First-principles data

At the rev-vdW-DF2 level, As substituting for Sb in ZrTiAl2Sb2 (F222) (25% As) shows a D(E) averaged from about 0.4 eV below to about 0.4 eV above EF of 0.471 states/eV per atom.